{"formula": "trigonal Al₂Cd", "sg": "#164", "xc": "LDA", "lowest optical phonon frequency at Γ (imaginary shown as negative) [cm^-1]": 58.83}
{"formula": "rhombohedral Hf₃N₈Si₃", "sg": "#166", "xc": "GGA-PBE", "V/N [Å^3/atom]": 11.0}